With RPBE, we obtain for the (001) surface of orthorhombic NiGe [Pnma] (11.5 Å film) a density of states N(E) averaged over approximately EF ± 0.2 eV of 0.504 states/eV per atom.
With PBEsol, we obtain for the (010) surface plane of Nb3V2N5 [Amm2, orthorhombic] (21.4 Å film) a density of states N(E) averaged over approximately EF ± 0.2 eV of 0.305 states/eV per atom.
With WC, we obtain for the (001) surface plane of Ti3CN2 [I4/mmm, tetragonal] (6.4 Å film) a density of states N(E) averaged over approximately EF ± 0.2 eV of 0.330 states/eV per atom.
Calculations on the (001) surface plane of PdSe2 [Pa-3, cubic] (12.5 Å film) with r2SCAN yield a density of states N(E) averaged over approximately EF ± 0.2 eV of 0.419 states/eV per atom.
With vdW-DF-cx, we obtain for a nanosheet of CuAl2S4 [R3m, rhombohedral] (1 layer) a density of states N(E) averaged over approximately EF ± 0.2 eV of 0.385 states/eV per atom.
With r2SCAN, we obtain for the (001) surface plane of Ta2NbSi6 [C222, orthorhombic] (6.6 Å film) a density of states N(E) averaged over approximately EF ± 0.2 eV of 0.798 states/eV per atom.
Calculations on the (001) surface plane of cubic SnP (5.6 Å film) with revPBE yield a density of states N(E) averaged over approximately EF ± 0.2 eV of 0.353 states/eV per atom.
Calculations on the (001) surface plane of Ni [Fm-3m, cubic] (3.5 Å film) with PBEsol yield a density of states N(E) averaged over approximately EF ± 0.2 eV of 1.704 states/eV per atom, a DOS spin polarization near EF of -77.32 % and a highest spin moment of any atom of 0.713 μ_B.
With LDA, we obtain for a (110)-cut slab of ordered InTe0.5Se0.5 (about 9 Å thick ({100} on the underlying cubic axes)) a density of states N(E) averaged over approximately EF ± 0.2 eV of 0.445 states/eV per atom.
With r2SCAN, we obtain for the (11-20) surface of Ce2NiSi3 [P-6m2] (6.0 Å film) a density of states N(E) averaged over approximately EF ± 0.2 eV of 1.277 states/eV per atom.
Calculations on a nanosheet of orthorhombic AgF2 (1 layer) with PBE+D3(BJ) yield a density of states N(E) averaged over approximately EF ± 0.2 eV of 0.860 states/eV per atom.
Calculations on PbSnSe2Te [R3m, rhombohedral] with optB86b-vdW yield a density of states N(E) averaged over approximately EF ± 0.2 eV of 0.382 states/eV per atom.
With PBEsol, we obtain for the (11-20) surface plane of HfZrTi2N4 [R-3m, rhombohedral] (6.3 Å film) a density of states N(E) averaged over approximately EF ± 0.2 eV of 0.537 states/eV per atom.
Calculations on the (111) surface plane of gamma′-TiNi3 (4.1 Å film) with r2SCAN+rVV10 yield a density of states N(E) averaged over approximately EF ± 0.2 eV of 1.166 states/eV per atom.
Calculations on a (10-10)-cut slab of ZrN (about 11 Å thick) with LDA yield a density of states N(E) averaged over approximately EF ± 0.2 eV of 0.374 states/eV per atom.
With PBEsol, we obtain for the (110) surface plane of MnPd2Li [Fm-3m, cubic] (6.4 Å film) (remark: doubtful) a density of states N(E) averaged over approximately EF ± 0.2 eV of 0.376 states/eV per atom.
Calculations on the (100) surface plane of Y3Au2 [P4/mbm, tetragonal] (12.1 Å film) with PBEsol yield a density of states N(E) averaged over approximately EF ± 0.2 eV of 1.145 states/eV per atom.
Calculations on a sheet of MgSiTe3 [R3m] (2 layers) with LDA yield a density of states N(E) averaged over approximately EF ± 0.2 eV of 0.463 states/eV per atom.
With LDA, we obtain for ZrTa2C3 [Immm, orthorhombic] a density of states N(E) averaged over approximately EF ± 0.2 eV of 0.294 states/eV per atom.
With PW91, we obtain for IrRhZnGe [F-43m, cubic] a density of states N(E) averaged over approximately EF ± 0.2 eV of 0.454 states/eV per atom and a mean Fermi speed of 3.635 10⁵ m/s.
Calculations on Nb3CN2 [P-6m2, hexagonal] with PBE yield a density of states N(E) averaged over approximately EF ± 0.2 eV of 0.416 states/eV per atom, a GH of 182.2 GPa, a Young's modulus E in the Hill approximation of 453.5 GPa, an elastic tensor component C11 of 527.3 GPa, an elastic tensor component C12 of 195.8 GPa and an elastic tensor component C13 of 118.5 GPa.
With PBE, we obtain for the (11-20) surface plane of Cu2SnBi [P-6m2, hexagonal] (8.5 Å film) (remark: doubtful) a density of states N(E) averaged over approximately EF ± 0.2 eV of 0.367 states/eV per atom.
Calculations on the (100) surface plane of RuIr2Si6 [I4/mmm, tetragonal] (7.9 Å film) with PBEsol yield a density of states N(E) averaged over approximately EF ± 0.2 eV of 0.429 states/eV per atom.
Calculations on the (100) surface of orthorhombic TiNiSi [Pnma] (12.3 Å film) with LDA yield a density of states N(E) averaged over approximately EF ± 0.2 eV of 0.624 states/eV per atom.
With PBEsol, we obtain for the (110) surface plane of ordered Hf0.5Ti0.5N [P4/mmm, tetragonal] (8.8 Å film) a density of states N(E) averaged over approximately EF ± 0.2 eV of 0.451 states/eV per atom.
Calculations on BaPtSi3 [I4mm] with LDA yield a density of states N(E) averaged over approximately EF ± 0.2 eV of 0.329 states/eV per atom.
Calculations on TaMn2Al [Fm-3m, cubic] with LDA yield a density of states N(E) averaged over approximately EF ± 0.2 eV of 0.847 states/eV per atom, a mean Fermi speed of 2.290 10⁵ m/s, a DOS spin polarization near EF of -77.52 % and a highest spin moment of any atom of 1.065 μ_B.
With PBEsol, we obtain for the (10-10) surface of MgYGa [P-62m] (6.2 Å film) a density of states N(E) averaged over approximately EF ± 0.2 eV of 1.025 states/eV per atom.
With PBE, we obtain for the (010) surface plane of SiC [Cm, monoclinic] (7.0 Å film) a density of states N(E) averaged over approximately EF ± 0.2 eV of 0.185 states/eV per atom.
With r2SCAN+rVV10, we obtain for SnSTe [P3m1, trigonal] a density of states N(E) averaged over approximately EF ± 0.2 eV of 0.231 states/eV per atom.
With r2SCAN, we obtain for the (110) surface of CoNiSi2 [Pmc21] (8.2 Å film) a density of states N(E) averaged over approximately EF ± 0.2 eV of 0.382 states/eV per atom.
Calculations on the (111) surface plane of Nb [Im-3m, cubic] (6.6 Å film) with PBEsol yield a density of states N(E) averaged over approximately EF ± 0.2 eV of 0.971 states/eV per atom.